DFT results

Task: estimate the scalar-relativistic LDA result for the He + He system (two neutral atoms in free space) (lowest potential curve found, separated-atom asymptote set to zero) (remark: the same calculation in r2SCAN missed its lab check on noble gases' repulsion below 80 eV).
Answer: potential energy of interaction with the atoms 1.2 Å apart 1.573 eV, potential energy of interaction with the atoms 1.3 Å apart 1.007 eV, potential energy of interaction with the atoms 1.4 Å apart 0.633 eV, potential energy of interaction with the atoms 1.5 Å apart 0.390 eV, potential energy of interaction with the atoms 1.6 Å apart 0.233 eV and potential energy of interaction with the atoms 1.8 Å apart 0.071 eV

Task: estimate the rev-vdW-DF2 result for In substituting for Mo in free-standing monolayer 2H-MoTe2 (remark: such values missed their lab check).
Answer: (1+/0) donor level above the valence band -0.06 eV, (1+/0) donor level below the conduction band 1.17 eV and (+1/0) charge transition level relative to the vacuum level -5.14 eV

Q: What does r2SCAN+rVV10 give for dichlorobis(cyclopentadienyl)hafnium adsorbed on a full inhibitor layer of aniline (bound by aniline → C6H6N* + ½ H2; 2.0 per nm²), less one molecule per cell, on bare W(110) (1.48 nm² cell) (remark: not checked against measurements)?
A: The molecular adsorption energy (negative if bound) is -1.72 eV.

Task: estimate the DFT (r2SCAN) result for an O atom (bonded to 1 In and 3 Zn; to 1 In and 4 Zn without the defect; 2.72 Å from the defect) at an O vacancy holding two H (charge 0; as two H on metals; the missing O was bonded to 2 In, 1 Ga and 1 Zn; nearest metals In at 2.1 Å, In at 2.1 Å, Ga at 2.3 Å, Zn at 2.8 Å and Ga at 3.3 Å) in amorphous In-Ga-Zn-O (In:Ga:Zn = 3:1:2) (remark: such values missed their lab check; a learned potential made the glass; includes a lasting rearrangement of the glass; the sign means little, as η is near 1).
Answer: ¹⁷O QCC (C_Q) 2.35 MHz and quadrupolar asymmetry 0.98

Task: estimate the r2SCAN ΔSCF on r2SCAN+rVV10 geometries result for an F atom (bonded to Al of the surface) of reacted MoF6 (split into F5MoO (with O from the slab, with no bond to the surface) and F (on Al)) on a-Al2O3 (7.2 OH/nm²) (coverage 0.90 × 10¹⁴ cm⁻²) (remark: not checked against measurements; one small patch, and a learned potential made the glass; the surface is metastable, as it has a lower form; includes a rearrangement of the slab; other products may be lower).
Answer: F 1s core-level shift with respect to Mo-bound F in gaseous MoF6 -3.46 eV, F 1s binding-energy shift excluding final-state relaxation, relative to F bound to Mo in gaseous MoF6 -3.82 eV and final-state effect on the F 1s core-electron binding energy shift from F bonded to Mo in gaseous MoF6 0.36 eV

Q: What does DFT (r2SCAN) give for an O atom (bonded to 1 In, 2 Ga and 1 Zn; 3.78 Å from the defect) at interstitial H (charge -1; as H on metal; nearest metals In at 1.9 Å, In at 1.9 Å, Zn at 2.7 Å, In at 3.2 Å and In at 3.3 Å) in amorphous In-Ga-Zn-O (In:Ga:Zn = 3:2:1) (remark: such values missed their lab check; a learned potential made the glass; usually not the lowest form at this charge; the sign means little, as η is near 1)?
A: The ¹⁷O QCC (C_Q) is -2.56 MHz and the quadrupolar asymmetry is 0.91.

Task: estimate the HSE06 on r2SCAN geometries result for a Zn atom (bonded to 4 O; 2.76 Å from the defect) at interstitial H (charge -1; as H on metal; nearest metals In at 1.8 Å, Zn at 1.9 Å, In at 2.7 Å, Zn at 2.8 Å and Zn at 3.6 Å) in amorphous In-Ga-Zn-O (In:Ga:Zn = 5:1:3) (remark: such values missed their lab check; a learned potential made the glass; usually not the lowest form at this charge; the sign means little, as η is near 1).
Answer: electric quadrupole interaction constant C_Q(⁶⁷Zn) -26.6 MHz

Task: estimate the transition-state theory on optB88-vdW//r2SCAN+rVV10 (no better than guessing on published processes) result for the initial uptake of bis(acetylacetonato)dioxomolybdenum after the inhibitor aniline (100 Pa; a full layer wherever it stays) on pristine Mo(110) compared with an amorphous Si3N4 surface carrying 4.3 NH2 and 4.3 NH groups per nm² (P_prec = 10 Pa) (remark: r2SCAN+rVV10 missed its lab check on sticking probabilities; first steps on ideal surfaces, not a film's selectivity; one patch of a glass that a learned potential made; the slab has a lower form; this approach missed its lab check on selectivity; uptake on Mo(110) is rough; uptake on Si3N4 may be too low).
Answer: log10 of the uptake rate ratio of Mo(110) to Si3N4 at 250 °C -5.3